Calculated properties

HSE06 predicts that Cu<sub>3</sub>PTe<sub>4</sub> in #121 (remark: doubtful: it includes the strain energy of another functional's geometry) has a ΔE<sub>f</sub> of -0.10 eV per atom.
BEEF-vdW predicts that Mn2Ni3Zn in P-3m1 has a ΔE<sub>f</sub> of -0.15 eV per atom.
MACE-MPA-0 (machine-learned potential) gives InPSTe<sub>2</sub> in #44 a ΔE<sub>f</sub> of 0.05 eV per atom.
HSE06+D3(BJ) gives C<sub>18</sub>H<sub>10</sub>O<sub>4</sub> in #2 (remark: doubtful: the cell isn't fully relaxed) a ΔE<sub>f</sub> of -0.19 eV per atom.
LDA predicts that F<sub>2</sub>O<sub>3</sub>S<sub>2</sub>Sn in #152 has a ΔE<sub>f</sub> of -1.48 eV per atom.
TM predicts that GaHgIr<sub>2</sub> in #225 has a ΔE<sub>f</sub> of 0.13 eV per atom.
MS2 predicts that HfIrSi in P-62m (remark: doubtful: it includes the strain energy of another functional's geometry) has a ΔE<sub>f</sub> of -0.99 eV per atom.
RPA@r2SCAN gives Au<sub>3</sub>Nb<sub>4</sub> in #191 a ΔE<sub>f</sub> of 0.05 eV per atom.
LDA predicts that In<sub>4</sub>SbSe<sub>3</sub> in #139 (remark: doubtful: it includes the strain energy of another functional's geometry) has a ΔE<sub>f</sub> of -0.40 eV per atom.
PET-OMAD-S (machine-learned potential) gives BiNaS<sub>2</sub> in #8 a ΔE<sub>f</sub> of -0.67 eV per atom.
PBEsol gives S<sub>2</sub>TiZr in #51 a ΔE<sub>f</sub> of -1.64 eV per atom.
PET-MAD-S 1.6 (machine-learned potential) predicts that MgP<sub>2</sub>Sn<sub>2</sub> in #36 has a ΔE<sub>f</sub> of -0.22 eV per atom.
PBEsol gives Al<sub>2</sub>As<sub>2</sub>ORb<sub>2</sub> in #12 a ΔE<sub>f</sub> of -1.14 eV per atom.
rev-vdW-DF2 predicts that PuZn<sub>2</sub> in #191 (remark: doubtful: it includes the strain energy of another functional's geometry) has a ΔE<sub>f</sub> of -0.31 eV per atom.
rVV10 predicts that B<sub>4</sub>N<sub>5</sub>Sb in #82 (remark: doubtful: it includes the strain energy of another functional's geometry) has a ΔE<sub>f</sub> of -0.18 eV per atom.
MS-B86bl predicts that RhY<sub>3</sub>Zn<sub>2</sub> in #123 has a ΔE<sub>f</sub> of -0.53 eV per atom.